Calculated properties

## In-Ga-O in the amorphous phase (In:Ga at. ratio 1:5), O atom (bonded to 3 Ga; 3.69 Å from the defect) at interstitial H (charge -1; as a hydroxyl; nearest metals Ga at 2.5 Å, Ga at 2.5 Å, Ga at 2.6 Å, Ga at 2.6 Å and Ga at 3.0 Å)
DFT-r2SCAN results
remark: such values missed their lab check; a learned potential made the glass; metals trap two of the electrons, and in HSE06 such forms are almost never as stable as charge +1
¹⁷O NMR quadrupolar coupling parameter C_Q: 5.98 MHz
asymmetry parameter η of the electric field gradient tensor: 0.55

## amorphous indium gallium zinc oxide with an atomic ratio of In:Ga:Zn = 10:1:1, O atom (bonded to 4 In; 3.06 Å from the defect) at an O vacancy (charge 0; the missing O was bonded to 3 In and 1 Ga; nearest metals Ga at 1.7 Å, In at 1.9 Å, In at 2.4 Å, In at 2.9 Å and In at 3.5 Å)
DFT-r2SCAN results
remark: such values missed their lab check; a learned potential made the glass
¹⁷O NMR quadrupolar coupling parameter C_Q: 2.01 MHz
asymmetry parameter η of the electric field gradient tensor: 0.14

## amorphous indium gallium zinc oxide with an atomic ratio of In:Ga:Zn = 3:2:1, O atom (bonded to 3 In and 1 Zn; to 3 In without the defect; 3.82 Å from the defect) at interstitial H (charge +1; as a hydroxyl; nearest metals Zn at 2.4 Å, In at 2.6 Å, Zn at 2.8 Å, Ga at 3.2 Å and Ga at 3.4 Å)
HSE06 on r2SCAN geometries results
remark: such values missed their lab check; a learned potential made the glass
¹⁷O NMR quadrupolar coupling parameter C_Q: -3.55 MHz

## amorphous InGaZnO4 (cooled at 270 K/ps), O atom (bonded to 1 In, 1 Ga and 1 Zn; 3.87 Å from the defect) at interstitial H (charge -1; as a hydroxyl; nearest metals Zn at 2.3 Å, Zn at 2.4 Å, In at 3.0 Å, Ga at 3.0 Å and In at 3.0 Å)
LAK on r2SCAN geometries results
remark: such values missed their lab check; a learned potential made the glass; metals trap two of the electrons, and in HSE06 such forms are almost never as stable as charge +1
¹⁷O NMR quadrupolar coupling parameter C_Q: 3.65 MHz

## amorphous indium gallium zinc oxide with an atomic ratio of In:Ga:Zn = 1:4:1, O atom (bonded to 1 In, 1 Ga and 1 Zn at 1.82 to 2.11 Å), sample 4, generated by quenching, no defect introduced
r2SCAN with semicore states results
remark: such values missed their lab check; a learned potential made the glass
¹⁷O NMR quadrupolar coupling parameter C_Q: 6.25 MHz

## amorphous Ga-Zn oxide (Ga:Zn = 1:1), O atom (bonded to 1 Ga and 2 Zn at 1.81 to 1.95 Å), defect-free, quenched sample 4
r2SCAN with semicore states results
remark: such values missed their lab check; a learned potential made the glass
¹⁷O NMR quadrupolar coupling parameter C_Q: 4.87 MHz

## Ga-Zn-O in the amorphous phase (Ga:Zn at. ratio 2:1), O atom (bonded to 2 Ga and 1 Zn; 3.78 Å from the defect) at interstitial H (charge -1; as a hydroxyl; nearest metals Ga at 2.5 Å, Zn at 2.5 Å, Ga at 2.5 Å, Ga at 2.7 Å and Ga at 2.8 Å)
LAK on r2SCAN geometries results
remark: such values missed their lab check; a learned potential made the glass; metals trap two of the electrons
¹⁷O NMR quadrupolar coupling parameter C_Q: 6.16 MHz

## In-Zn-O in the amorphous phase (In:Zn at. ratio 1:3), O atom (bonded to 1 In and 3 Zn; 3.01 Å from the defect) at an O vacancy holding two H (charge 0; as two H on metals; the missing O was bonded to 4 Zn; nearest metals Zn at 1.7 Å, Zn at 2.0 Å, Zn at 2.5 Å, Zn at 3.1 Å and Zn at 3.4 Å)
DFT-r2SCAN results
remark: such values missed their lab check; a learned potential made the glass; includes a lasting rearrangement of the glass
¹⁷O NMR quadrupolar coupling parameter C_Q: -2.93 MHz
asymmetry parameter η of the electric field gradient tensor: 0.66

## Ga-Zn-O in the amorphous phase (Ga:Zn at. ratio 5:1), O atom (bonded to 3 Ga at 1.83 to 1.89 Å) (the higher in coupling of 2 such), sample 8, generated by quenching, no defect introduced
r2SCAN with semicore states results
remark: such values missed their lab check; a learned potential made the glass
¹⁷O NMR quadrupolar coupling parameter C_Q: 6.62 MHz

## In-Zn-O in the amorphous phase (In:Zn at. ratio 2:1), O atom (bonded to 3 In; 2.77 Å from the defect) at an O vacancy holding two H (charge 0; as two H on metals; the missing O was bonded to 3 In and 1 Zn; nearest metals In at 2.0 Å, In at 2.1 Å, In at 2.4 Å, Zn at 2.7 Å and In at 3.3 Å)
LAK on r2SCAN geometries results
remark: such values missed their lab check; a learned potential made the glass
¹⁷O NMR quadrupolar coupling parameter C_Q: 4.46 MHz

## In-Zn-O in the amorphous phase (In:Zn at. ratio 1:5), O atom (bonded to 2 In and 2 Zn; 3.13 Å from the defect) at an O vacancy holding one H (charge +1; as H on metal; the missing O was bonded to 2 In and 1 Zn; nearest metals Zn at 2.0 Å, In at 2.1 Å, In at 2.5 Å, Zn at 2.8 Å and Zn at 3.2 Å)
DFT-r2SCAN results
remark: such values missed their lab check; a learned potential made the glass
¹⁷O NMR quadrupolar coupling parameter C_Q: 4.58 MHz
asymmetry parameter η of the electric field gradient tensor: 0.59

## amorphous indium gallium zinc oxide with an atomic ratio of In:Ga:Zn = 2:1:3, O atom (bonded to 1 Ga and 3 Zn; 3.50 Å from the defect) at interstitial H (charge -1; as a hydroxyl; nearest metals Zn at 2.2 Å, In at 2.4 Å, In at 2.6 Å, Zn at 2.7 Å and Zn at 2.8 Å)
DFT-r2SCAN results
remark: such values missed their lab check; a learned potential made the glass; it may ionize in a larger cell; metals trap two of the electrons, and in HSE06 such forms are almost never as stable as charge +1
¹⁷O NMR quadrupolar coupling parameter C_Q: 2.15 MHz
asymmetry parameter η of the electric field gradient tensor: 0.76

## amorphous indium gallium zinc oxide with an atomic ratio of In:Ga:Zn = 1:1:2, O atom (bonded to 2 Ga and 1 Zn; 3.39 Å from the defect) at an O vacancy holding one H (charge +1; as H on metal; the missing O was bonded to 2 Ga and 1 Zn; nearest metals Ga at 1.8 Å, Zn at 2.2 Å, Ga at 2.9 Å, Zn at 3.1 Å and Zn at 3.2 Å)
HSE06 on r2SCAN geometries results
remark: such values missed their lab check; a learned potential made the glass; includes a lasting rearrangement of the glass
¹⁷O NMR quadrupolar coupling parameter C_Q: 4.99 MHz

## Ga₂O₃ in the amorphous state, O atom (bonded to 3 Ga; 3.19 Å from the defect) at interstitial H (charge +1; as a hydroxyl; nearest metals Ga at 2.4 Å, Ga at 2.5 Å, Ga at 2.7 Å, Ga at 3.0 Å and Ga at 3.5 Å)
DFT-r2SCAN results
remark: such values missed their lab check; a learned potential made the glass; includes a lasting rearrangement of the glass
¹⁷O NMR quadrupolar coupling parameter C_Q: 5.82 MHz
asymmetry parameter η of the electric field gradient tensor: 0.39

## In-Zn-O in the amorphous phase (In:Zn at. ratio 5:1), O atom (bonded to 2 In and 1 Zn; 3.86 Å from the defect) at an O vacancy (charge 0; the missing O was bonded to 3 In and 1 Zn; nearest metals In at 2.0 Å, In at 2.2 Å, In at 2.5 Å, Zn at 3.3 Å and In at 3.5 Å)
HSE06 on r2SCAN geometries results
remark: such values missed their lab check; a learned potential made the glass; it may ionize in a larger cell
¹⁷O NMR quadrupolar coupling parameter C_Q: 4.10 MHz

## Ga-Zn-O in the amorphous phase (Ga:Zn at. ratio 1:2), O atom (bonded to 3 Ga; 3.47 Å from the defect) at an O vacancy (charge +2; the missing O was bonded to 1 Ga and 2 Zn; nearest metals Zn at 1.7 Å, Ga at 2.6 Å, Zn at 3.1 Å, Zn at 3.2 Å and Ga at 3.3 Å)
DFT-r2SCAN results
remark: such values missed their lab check; a learned potential made the glass
¹⁷O NMR quadrupolar coupling parameter C_Q: 5.88 MHz
asymmetry parameter η of the electric field gradient tensor: 0.29

## amorphous In-Ga-Zn oxide (In:Ga:Zn = 3:1:2), O atom (bonded to 3 In and 1 Zn; 3.84 Å from the defect) at interstitial H (charge +1; as a hydroxyl; nearest metals Zn at 2.5 Å, In at 2.5 Å, In at 2.8 Å, In at 2.9 Å and Ga at 2.9 Å)
HSE06 on r2SCAN geometries results
remark: such values missed their lab check; a learned potential made the glass
¹⁷O NMR quadrupolar coupling parameter C_Q: 4.93 MHz

## In-Zn-O in the amorphous phase (In:Zn at. ratio 1:1), O atom (bonded to 4 In; 3.83 Å from the defect) at an O vacancy holding one H (charge +1; as H on metal; the missing O was bonded to 2 In and 2 Zn; nearest metals Zn at 1.9 Å, In at 2.1 Å, In at 2.2 Å, Zn at 2.3 Å and Zn at 3.0 Å)
LAK on r2SCAN geometries results
remark: such values missed their lab check; a learned potential made the glass
¹⁷O NMR quadrupolar coupling parameter C_Q: 1.94 MHz

## In-Ga-O in the amorphous phase (In:Ga at. ratio 2:1), O atom (bonded to 1 In and 2 Ga; 3.69 Å from the defect) at interstitial H (charge -1; as a hydroxyl; nearest metals In at 2.6 Å, In at 2.8 Å, In at 2.8 Å, In at 2.8 Å and Ga at 2.8 Å)
HSE06 on r2SCAN geometries results
remark: such values missed their lab check; a learned potential made the glass; metals trap two of the electrons, and in HSE06 such forms are almost never as stable as charge +1; includes a lasting rearrangement of the glass
¹⁷O NMR quadrupolar coupling parameter C_Q: 6.07 MHz

## In-Ga-O in the amorphous phase (In:Ga at. ratio 1:2), O atom (of a hydroxyl; neighbours Ga at 1.86 Å (which has 5 O), In at 2.28 Å (5 O); H at 0.973 Å; 0.97 Å from the defect) at interstitial H (charge +1; as a hydroxyl; nearest metals Ga at 2.5 Å, In at 2.9 Å, In at 2.9 Å, Ga at 3.0 Å and Ga at 3.2 Å)
LAK on r2SCAN geometries results
remark: such values missed their lab check; a learned potential made the glass; the structure isn't a minimum in HSE06
¹⁷O NMR quadrupolar coupling parameter C_Q: 7.33 MHz
asymmetry parameter η of the electric field gradient tensor: 0.84

## amorphous indium gallium zinc oxide with an atomic ratio of In:Ga:Zn = 3:1:1, O atom (bonded to 2 In and 2 Zn; 2.57 Å from the defect) at an O vacancy with one H 2.1 Å away (charge -1; as H on metal; the missing O was bonded to 1 In and 3 Zn; the metals nearest to the vacant site are Zn at 1.6 Å, Zn at 1.9 Å, In at 2.0 Å, Zn at 2.7 Å and Zn at 3.3 Å)
DFT-r2SCAN results
remark: such values missed their lab check; a learned potential made the glass; it may ionize in a larger cell; metals trap two of the electrons, and in HSE06 such forms are almost never as stable as charge +1
¹⁷O NMR quadrupolar coupling parameter C_Q: 4.98 MHz
asymmetry parameter η of the electric field gradient tensor: 0.65

## amorphous In-Ga-Zn oxide (In:Ga:Zn = 2:3:1), O atom (bonded to 1 In and 2 Ga; to 2 In and 2 Ga without the defect; 3.11 Å from the defect) at an O vacancy (charge 0; the missing O was bonded to 2 In and 2 Ga; nearest metals Ga at 1.6 Å, In at 1.8 Å, In at 2.5 Å, Ga at 2.8 Å and Zn at 2.9 Å)
LAK on r2SCAN geometries results
remark: such values missed their lab check; a learned potential made the glass
¹⁷O NMR quadrupolar coupling parameter C_Q: 4.80 MHz

## amorphous indium gallium zinc oxide with an atomic ratio of In:Ga:Zn = 1:2:1, O atom (bonded to 1 In, 1 Ga and 2 Zn; 2.59 Å from the defect) at interstitial H (charge -1; as H on metal; nearest metals Ga at 1.6 Å, Zn at 2.6 Å, Ga at 2.8 Å, Zn at 2.9 Å and In at 3.0 Å)
LAK on r2SCAN geometries results
remark: such values missed their lab check; a learned potential made the glass; usually not the lowest form at this charge; includes a lasting rearrangement of the glass; the sign means little, as η is near 1
¹⁷O NMR quadrupolar coupling parameter C_Q: 2.50 MHz

## amorphous Ga-Zn oxide (Ga:Zn = 1:5), O atom (bonded to 1 Ga and 3 Zn at 1.89 to 2.23 Å), defect-free, quenched sample 3
r2SCAN with semicore states results
remark: such values missed their lab check; a learned potential made the glass
¹⁷O NMR quadrupolar coupling parameter C_Q: 2.67 MHz

## In-Ga-O in the amorphous phase (In:Ga at. ratio 1:1), O atom (bonded to 2 In and 1 Ga; to 2 In and 2 Ga without the defect; 2.76 Å from the defect) at an O vacancy (charge 0; the missing O was bonded to 3 In and 1 Ga; nearest metals In at 1.6 Å, In at 2.0 Å, Ga at 2.4 Å, In at 2.4 Å and In at 3.7 Å)
HSE06 on r2SCAN geometries results
remark: such values missed their lab check; a learned potential made the glass
¹⁷O NMR quadrupolar coupling parameter C_Q: 5.64 MHz

## amorphous indium gallium zinc oxide with an atomic ratio of In:Ga:Zn = 1:1:4, O atom (bonded to 1 In, 1 Ga and 2 Zn at 1.84 to 2.25 Å), sample 5, generated by quenching, no defect introduced
LAK on r2SCAN geometries results
remark: such values missed their lab check; a learned potential made the glass
¹⁷O NMR quadrupolar coupling parameter C_Q: 2.85 MHz

## amorphous In-Ga-Zn oxide (In:Ga:Zn = 2:1:1), O atom (bonded to 2 In, 1 Ga and 1 Zn; 2.86 Å from the defect) at interstitial H (charge +1; as a hydroxyl; nearest metals Zn at 2.5 Å, In at 2.6 Å, Zn at 2.7 Å, Ga at 2.9 Å and Zn at 2.9 Å)
HSE06 on r2SCAN geometries results
remark: such values missed their lab check; a learned potential made the glass; includes a lasting rearrangement of the glass
¹⁷O NMR quadrupolar coupling parameter C_Q: -1.54 MHz